Simulation summary

Mo/o-HfO2/Mo stack in short circuit ((001)-oriented Pca2_1 film, (110)-oriented metal), 8 cation planes thick, bcc Mo strained to fit the film, abrupt single-domain model, polarization counted from cubic fluorite, with 1/2 O removed for each outermost cation at its top interface, polarized toward the top interface
functional: r²SCAN+rVV10
remark: not checked against measurements; includes any change in the interface's reconstruction
energy relative to the stoichiometric interface (O2 reference at 0 K, uncorrected): 5.02 eV per O removed

Ru/o-HfO2/Ru stack in short circuit ((111)-oriented Pca2_1 film, (0001)-oriented metal), 6 cation planes thick, hcp Ru strained to fit the film, abrupt single-domain model, polarization counted from cubic fluorite, with 1/2 O removed for each outermost cation at its top interface, polarized toward the top interface
functional: RPBE on r²SCAN+rVV10 geometries
remark: not checked against measurements; includes any change in the interface's reconstruction
energy relative to the stoichiometric interface (O2 reference at 0 K, uncorrected): 3.10 eV per O removed

a shorted capacitor of polar (Pca21) HfO2 (001) between W(110) electrodes, 8 cation planes thick, bcc W strained to fit the film, abrupt single-domain model, polarization counted from cubic fluorite, with 1/2 O removed for each outermost cation at its top interface, polarized toward the top interface
functional: LDA on r²SCAN+rVV10 geometries
remark: not checked against measurements; includes any change in the interface's reconstruction
energy relative to the stoichiometric interface (O2 reference at 0 K, uncorrected): 4.99 eV per O removed

ferroelectric orthorhombic (Pca2_1) Hf0.5Zr0.5O2(001) sandwiched between RuAl(110) electrodes under short-circuit conditions, 8 cation planes thick, ordered alloy, CsCl-type RuAl strained to fit the film, abrupt single-domain model, polarization counted from cubic fluorite, with 1 O removed for each outermost cation at its top interface, polarized toward the top interface
functional: r²SCAN+rVV10
remark: not checked against measurements; includes any change in the interface's reconstruction
energy relative to the stoichiometric interface (O2 reference at 0 K, uncorrected): 4.30 eV per O removed